## trigonal Al6P5Sb (P3m1, #156)
optB88-vdW results
hole mass (harmonic mean over directions): 0.291 m_e

## rhombohedral In3AlBi4 (R3m, #160)
PET-OMAD-S (machine-learned potential) results
formation energy: 0.07 eV/atom